substrate-free ZrO2 film 5 cation layers thick, cut parallel to the (111) plane of the monoclinic P21/c crystal, with 3 H2O taken up on each face per 49 Å² cell
functional: PBEsol on r2SCAN+rVV10 geometries
remark: the same calculation in r2SCAN+rVV10 missed its lab check
E_surf (mean of both faces, relative to the crystal and free H2O at 0 K): -0.02 J/m^2
adsorption energy per H2O relative to the bare film (negative if favorable): -1.340 eV

vacuum-separated Hf0.5Zr0.5O2 (100) slab containing 6 cation planes and constructed from the nonpolar orthorhombic structure (space group Pbcn), indexed on a 4.9 × 5.7 × 5.2 Å cell, Hf and Zr in alternate planes, with 2 H2O taken up on each face per 30 Å² cell
functional: LDA on r2SCAN+rVV10 geometries
remark: the same calculation in r2SCAN+rVV10 missed its lab check
E_surf (mean of both faces, relative to the crystal and free H2O at 0 K): -0.37 J/m^2
adsorption energy per H2O relative to the bare film (negative if favorable): -2.244 eV

a free-standing (100) film of 6 cation layers cut from monoclinic (P21/c) HfO2, with 1 NH3 taken up on each face per 27 Å² cell
functional: HSE06 on r2SCAN+rVV10 geometries
remark: not checked against measurements
E_surf (mean of both faces, relative to the crystal and free NH3 at 0 K): 0.96 J/m^2
E_form from bulk monoclinic P21/c and free molecular NH3 at 0 K: 272.5 meV per cation
adsorption energy per NH3 relative to the bare film (negative if favorable): -1.458 eV